DFT results

- a-GaZnO (Ga:Zn = 1:5), O atom (bonded to 4 Zn; to 5 Zn without the defect; 3.16 Å from the defect) at an O vacancy (charge +2; the missing O was bonded to 1 Ga and 2 Zn; nearest metals Ga at 2.4 Å, Zn at 2.7 Å, Zn at 2.7 Å, Zn at 2.7 Å and Zn at 2.8 Å): r²SCAN (remark: not checked against measurements; a learned potential made the glass; without the cell's charged background, about 0.2 eV higher per unit of positive charge; with the core hole its sign may differ) initial-state O 1s binding-energy shift (relative to its element's mean in the defect-free film) -0.39 eV, initial-state O 1s binding-energy shift (relative to the same atom without the defect) 0.10 eV
- a-GaZnO (Ga:Zn = 1:2), O atom (bonded to 4 Zn; 3.44 Å from the defect) at an O vacancy holding one H (charge +1; as H on metal; the missing O was bonded to 4 Zn; nearest metals Zn at 1.7 Å, Zn at 2.0 Å, Zn at 2.2 Å, Zn at 2.7 Å and Zn at 3.2 Å): r²SCAN (remark: not checked against measurements; a learned potential made the glass; without the cell's charged background, about 0.2 eV higher per unit of positive charge; with the core hole its sign may differ) initial-state O 1s binding-energy shift (relative to its element's mean in the defect-free film) -0.04 eV, initial-state O 1s binding-energy shift (relative to the same atom without the defect) -0.14 eV
- a-InGaO (In:Ga = 2:1), O atom (bonded to 2 In and 1 Ga; 3.90 Å from the defect) at an O vacancy (charge +2; the missing O was bonded to 4 In; nearest metals In at 2.2 Å, In at 2.4 Å, In at 2.6 Å, In at 2.7 Å and In at 3.5 Å): r²SCAN (remark: not checked against measurements; a learned potential made the glass; without the cell's charged background, about 0.2 eV higher per unit of positive charge; with the core hole its sign may differ) initial-state O 1s binding-energy shift (relative to its element's mean in the defect-free film) -0.51 eV, initial-state O 1s binding-energy shift (relative to the same atom without the defect) 0.07 eV
- a-In–Ga–Zn–O with cation ratio In:Ga:Zn = 2:1:3, O atom (bonded to 1 In, 1 Ga and 2 Zn; 3.15 Å from the defect) at an O vacancy holding two H (charge 0; as two H on metals; the missing O was bonded to 3 In and 1 Zn; nearest metals In at 2.0 Å, In at 2.1 Å, Zn at 2.5 Å, In at 2.6 Å and Zn at 3.2 Å): r²SCAN (remark: not checked against measurements; a learned potential made the glass; with the core hole its sign may differ) initial-state O 1s binding-energy shift (relative to its element's mean in the defect-free film) 0.20 eV, initial-state O 1s binding-energy shift (relative to the same atom without the defect) 0.02 eV
- a-In–Ga–Zn–O with cation ratio In:Ga:Zn = 2:3:1, O atom (of a hydroxyl; neighbours Ga at 1.84 Å (which has 4 O), In at 2.13 Å (6 O); H at 1.029 Å; 1.03 Å from the defect) at interstitial H (charge -1; as a hydroxyl; nearest metals Ga at 2.1 Å, Ga at 2.3 Å, In at 2.4 Å, Zn at 2.7 Å and Zn at 3.2 Å): r²SCAN (remark: not checked against measurements; a learned potential made the glass; the structure isn't a minimum in HSE06; metals trap two of the electrons, and in HSE06 such forms are almost never as stable as charge +1; without the cell's charged background, about 0.2 eV higher per unit of positive charge; with the core hole its sign may differ) initial-state O 1s binding-energy shift (relative to its element's mean in the defect-free film) 0.26 eV, initial-state O 1s binding-energy shift (relative to the same atom without the defect) 0.29 eV
- a-InZnO (In:Zn = 1:2), O atom (bonded to 2 In and 2 Zn; 2.94 Å from the defect) at an O vacancy (charge +2; the missing O was bonded to 2 In and 2 Zn; nearest metals In at 2.2 Å, Zn at 2.2 Å, In at 2.3 Å, Zn at 2.8 Å and Zn at 3.4 Å): r²SCAN (remark: not checked against measurements; a learned potential made the glass; without the cell's charged background, about 0.2 eV higher per unit of positive charge; with the core hole its sign may differ) initial-state O 1s binding-energy shift (relative to its element's mean in the defect-free film) 0.62 eV, initial-state O 1s binding-energy shift (relative to the same atom without the defect) 0.41 eV
- amorphous In-Ga-Zn oxide (In:Ga:Zn = 3:2:1), O atom (bonded to 3 In and 1 Ga; 2.95 Å from the defect) at interstitial H (charge -1; as H on metal; nearest metals In at 1.8 Å, Ga at 2.5 Å, Zn at 2.7 Å, In at 3.0 Å and Ga at 3.1 Å): r²SCAN (remark: not checked against measurements; a learned potential made the glass; usually not the lowest form at this charge; without the cell's charged background, about 0.2 eV higher per unit of positive charge; with the core hole its sign may differ) initial-state O 1s binding-energy shift (relative to its element's mean in the defect-free film) 0.29 eV, initial-state O 1s binding-energy shift (relative to the same atom without the defect) -0.20 eV
- amorphous In-Zn oxide (In:Zn = 2:1), O atom (bonded to 1 In and 3 Zn; 2.69 Å from the defect) at an O vacancy with one H 3.7 Å away (charge -1; as H on metal; the missing O was bonded to 1 In and 2 Zn; the metals nearest to the vacant site are Zn at 1.7 Å, In at 1.8 Å, Zn at 1.8 Å, Zn at 3.0 Å and In at 3.4 Å): r²SCAN (remark: not checked against measurements; a learned potential made the glass; it may ionize in a larger cell; metals trap two of the electrons, and in HSE06 such forms are almost never as stable as charge +1; without the cell's charged background, about 0.2 eV higher per unit of positive charge; with the core hole its sign may differ) initial-state O 1s binding-energy shift (relative to its element's mean in the defect-free film) -0.37 eV, initial-state O 1s binding-energy shift (relative to the same atom without the defect) -0.03 eV
- a-GaZnO (Ga:Zn = 1:1), O atom (bonded to 2 Ga and 1 Zn; 3.49 Å from the defect) at an O vacancy holding one H (charge +1; as H on metal; the missing O was bonded to 2 Ga and 1 Zn; nearest metals Ga at 1.8 Å, Zn at 2.0 Å, Ga at 3.1 Å, Ga at 3.5 Å and Zn at 3.6 Å): r²SCAN (remark: not checked against measurements; a learned potential made the glass; without the cell's charged background, about 0.2 eV higher per unit of positive charge; with the core hole its sign may differ) initial-state O 1s binding-energy shift (relative to its element's mean in the defect-free film) 0.20 eV, initial-state O 1s binding-energy shift (relative to the same atom without the defect) 0.12 eV
- a-InGaO (In:Ga = 1:2), O atom (bonded to 3 Ga; 3.86 Å from the defect) at an O vacancy (charge +2; the missing O was bonded to 1 In and 2 Ga; nearest metals In at 2.1 Å, Ga at 2.2 Å, Ga at 2.4 Å, Ga at 3.0 Å and Ga at 3.7 Å): r²SCAN (remark: not checked against measurements; a learned potential made the glass; includes a lasting rearrangement of the glass; without the cell's charged background, about 0.2 eV higher per unit of positive charge; with the core hole its sign may differ) initial-state O 1s binding-energy shift (relative to its element's mean in the defect-free film) 0.67 eV, initial-state O 1s binding-energy shift (relative to the same atom without the defect) 0.44 eV
- amorphous In-Ga-Zn oxide (In:Ga:Zn = 1:4:1), O atom (bonded to 1 In and 2 Ga; 3.26 Å from the defect) at an O vacancy holding one H (charge -1; as H on metal; the missing O was bonded to 3 Ga; nearest metals Ga at 1.5 Å, Ga at 2.1 Å, Ga at 2.4 Å, Ga at 3.7 Å and Ga at 3.8 Å): r²SCAN (remark: not checked against measurements; a learned potential made the glass; metals trap two of the electrons, and in HSE06 such forms are almost never as stable as charge +1; without the cell's charged background, about 0.2 eV higher per unit of positive charge; with the core hole its sign may differ) initial-state O 1s binding-energy shift (relative to its element's mean in the defect-free film) -0.50 eV, initial-state O 1s binding-energy shift (relative to the same atom without the defect) -0.01 eV
- a-In–Ga–Zn–O with cation ratio In:Ga:Zn = 5:1:3, O atom (bonded to 3 In and 1 Zn; 3.04 Å from the defect) at an O vacancy with one H 2.4 Å away (charge -1; as H on metal; the missing O was bonded to 2 In, 1 Ga and 1 Zn; the metals nearest to the vacant site are In at 1.5 Å, In at 1.8 Å, Zn at 2.6 Å, Ga at 2.9 Å and Zn at 3.7 Å): r²SCAN (remark: not checked against measurements; a learned potential made the glass; it may ionize in a larger cell; metals trap two of the electrons, and in HSE06 such forms are almost never as stable as charge +1; without the cell's charged background, about 0.2 eV higher per unit of positive charge; with the core hole its sign may differ) initial-state O 1s binding-energy shift (relative to its element's mean in the defect-free film) -0.14 eV, initial-state O 1s binding-energy shift (relative to the same atom without the defect) -0.23 eV
- amorphous In-Ga-Zn oxide (In:Ga:Zn = 1:3:6), O atom (bonded to 1 Ga and 2 Zn; 2.55 Å from the defect) at an O vacancy with one H 2.3 Å away (charge -1; as H on metal; the missing O was bonded to 1 Ga and 3 Zn; the metals nearest to the vacant site are Ga at 1.5 Å, Zn at 1.7 Å, Zn at 1.7 Å, Zn at 2.6 Å and In at 3.4 Å): r²SCAN (remark: not checked against measurements; a learned potential made the glass; metals trap two of the electrons, and in HSE06 such forms are almost never as stable as charge +1; without the cell's charged background, about 0.2 eV higher per unit of positive charge; with the core hole its sign may differ) initial-state O 1s binding-energy shift (relative to its element's mean in the defect-free film) -0.47 eV, initial-state O 1s binding-energy shift (relative to the same atom without the defect) -0.13 eV
- amorphous In-Ga-Zn oxide (In:Ga:Zn = 3:1:1), O atom (bonded to 3 In and 1 Ga; 3.63 Å from the defect) at interstitial H (charge -1; as a hydroxyl; nearest metals Ga at 2.5 Å, In at 2.6 Å, In at 2.6 Å, Ga at 2.6 Å and In at 3.1 Å): r²SCAN (remark: not checked against measurements; a learned potential made the glass; metals trap two of the electrons, and in HSE06 such forms are almost never as stable as charge +1; without the cell's charged background, about 0.2 eV higher per unit of positive charge; with the core hole its sign may differ) initial-state O 1s binding-energy shift (relative to its element's mean in the defect-free film) 0.27 eV, initial-state O 1s binding-energy shift (relative to the same atom without the defect) 0.53 eV
- glassy InGaZnO₄, O atom (neighbours Ga at 1.85 Å (which has 4 O), In at 2.12 Å (5 O), In at 2.14 Å (5 O); 3.62 Å from the defect) at an O vacancy with one H 2.4 Å away (charge -1; as H on metal; the missing O was bonded to 3 In and 1 Ga; the metals nearest to the vacant site are Ga at 1.4 Å, In at 1.9 Å, In at 2.1 Å, In at 2.5 Å and Ga at 3.4 Å): r²SCAN (remark: not checked against measurements; a learned potential made the glass; it may ionize in a larger cell; metals trap two of the electrons, and in HSE06 such forms are almost never as stable as charge +1; without the cell's charged background, about 0.2 eV higher per unit of positive charge; with the core hole its sign may differ) initial-state O 1s binding-energy shift (relative to its element's mean in the defect-free film) -0.11 eV, initial-state O 1s binding-energy shift (relative to the same atom without the defect) -0.56 eV
- a-InZnO (In:Zn = 1:3), O atom (bonded to 1 In and 3 Zn; 3.67 Å from the defect) at interstitial H (charge -1; as H on metal; nearest metals In at 1.8 Å, Zn at 2.5 Å, Zn at 2.6 Å, Zn at 2.7 Å and Zn at 3.2 Å): r²SCAN (remark: not checked against measurements; a learned potential made the glass; usually not the lowest form at this charge; without the cell's charged background, about 0.2 eV higher per unit of positive charge; with the core hole its sign may differ) initial-state O 1s binding-energy shift (relative to its element's mean in the defect-free film) 0.16 eV, initial-state O 1s binding-energy shift (relative to the same atom without the defect) -0.11 eV
- a-GaZnO (Ga:Zn = 2:1), O atom (bonded to 2 Ga and 1 Zn; 2.88 Å from the defect) at an O vacancy holding one H (charge +1; as H on metal; the missing O was bonded to 2 Ga and 1 Zn; nearest metals Ga at 1.7 Å, Zn at 2.0 Å, Ga at 2.5 Å, Zn at 2.9 Å and Ga at 3.1 Å): r²SCAN (remark: not checked against measurements; a learned potential made the glass; includes a lasting rearrangement of the glass; without the cell's charged background, about 0.2 eV higher per unit of positive charge; with the core hole its sign may differ) initial-state O 1s binding-energy shift (relative to its element's mean in the defect-free film) -0.03 eV, initial-state O 1s binding-energy shift (relative to the same atom without the defect) -0.06 eV
- a-GaZnO (Ga:Zn = 5:1), O atom (bonded to 3 Ga; 2.63 Å from the defect) at an O vacancy holding one H (charge +1; as H on metal; the missing O was bonded to 3 Ga; nearest metals Ga at 1.8 Å, Ga at 2.1 Å, Ga at 2.9 Å, Ga at 3.1 Å and Ga at 3.7 Å): r²SCAN (remark: not checked against measurements; a learned potential made the glass; includes a lasting rearrangement of the glass; without the cell's charged background, about 0.2 eV higher per unit of positive charge; with the core hole its sign may differ) initial-state O 1s binding-energy shift (relative to its element's mean in the defect-free film) 0.34 eV, initial-state O 1s binding-energy shift (relative to the same atom without the defect) 0.10 eV
- a-InZnO (In:Zn = 5:1), O atom (bonded to 3 In and 1 Zn; 2.64 Å from the defect) at interstitial H (charge -1; as H on metal; nearest metals Zn at 1.7 Å, In at 2.0 Å, Zn at 2.5 Å, Zn at 3.2 Å and In at 3.3 Å): r²SCAN (remark: not checked against measurements; a learned potential made the glass; usually not the lowest form at this charge; without the cell's charged background, about 0.2 eV higher per unit of positive charge; with the core hole its sign may differ) initial-state O 1s binding-energy shift (relative to its element's mean in the defect-free film) -0.14 eV, initial-state O 1s binding-energy shift (relative to the same atom without the defect) -0.15 eV
- glassy In₂O₃, O atom (bonded to 4 In; to 3 In without the defect; 2.65 Å from the defect) at interstitial H (charge -1; as H on metal; nearest metals In at 1.8 Å, In at 2.0 Å, In at 2.9 Å, In at 3.1 Å and In at 3.1 Å): r²SCAN (remark: not checked against measurements; a learned potential made the glass; usually not the lowest form at this charge; includes a lasting rearrangement of the glass; without the cell's charged background, about 0.2 eV higher per unit of positive charge; with the core hole its sign may differ) initial-state O 1s binding-energy shift (relative to its element's mean in the defect-free film) -0.30 eV, initial-state O 1s binding-energy shift (relative to the same atom without the defect) 0.33 eV
- amorphous In-Ga oxide (In:Ga = 3:1), O atom (bonded to 2 In and 2 Ga; 2.28 Å from the defect) at an O vacancy (charge +2; the missing O was bonded to 3 In and 1 Ga; nearest metals In at 2.2 Å, Ga at 2.2 Å, In at 2.3 Å, In at 2.5 Å and In at 3.3 Å): r²SCAN (remark: not checked against measurements; a learned potential made the glass; the structure isn't a minimum in HSE06; without the cell's charged background, about 0.2 eV higher per unit of positive charge; with the core hole its sign may differ) initial-state O 1s binding-energy shift (relative to its element's mean in the defect-free film) 0.75 eV, initial-state O 1s binding-energy shift (relative to the same atom without the defect) 0.84 eV
- a-In–Ga–Zn–O with cation ratio In:Ga:Zn = 2:1:2, O atom (bonded to 1 In, 1 Ga and 2 Zn; 3.53 Å from the defect) at interstitial H (charge +1; as a hydroxyl; nearest metals Zn at 2.4 Å, Zn at 2.4 Å, In at 2.5 Å, In at 2.6 Å and Ga at 2.7 Å): r²SCAN (remark: not checked against measurements; a learned potential made the glass; without the cell's charged background, about 0.2 eV higher per unit of positive charge; with the core hole its sign may differ) initial-state O 1s binding-energy shift (relative to its element's mean in the defect-free film) 0.43 eV, initial-state O 1s binding-energy shift (relative to the same atom without the defect) 0.13 eV
- amorphous Ga2O3, O atom (bonded to 3 Ga; 2.65 Å from the defect) at an O vacancy holding one H (charge -1; as H on metal; the missing O was bonded to 3 Ga; nearest metals Ga at 1.9 Å, Ga at 1.9 Å, Ga at 2.0 Å, Ga at 2.6 Å and Ga at 3.2 Å): r²SCAN (remark: not checked against measurements; a learned potential made the glass; metals trap two of the electrons; without the cell's charged background, about 0.2 eV higher per unit of positive charge; with the core hole its sign may differ) initial-state O 1s binding-energy shift (relative to its element's mean in the defect-free film) 0.40 eV, initial-state O 1s binding-energy shift (relative to the same atom without the defect) -0.28 eV
- a-In–Ga–Zn–O with cation ratio In:Ga:Zn = 10:1:1, O atom (bonded to 4 In; 2.99 Å from the defect) at interstitial H (charge -1; as a hydroxyl; nearest metals In at 2.6 Å, In at 2.6 Å, In at 2.8 Å, In at 2.9 Å and Zn at 2.9 Å): r²SCAN (remark: not checked against measurements; a learned potential made the glass; metals trap two of the electrons, and in HSE06 such forms are almost never as stable as charge +1; includes a lasting rearrangement of the glass; without the cell's charged background, about 0.2 eV higher per unit of positive charge; with the core hole its sign may differ) initial-state O 1s binding-energy shift (relative to its element's mean in the defect-free film) 0.08 eV, initial-state O 1s binding-energy shift (relative to the same atom without the defect) 0.04 eV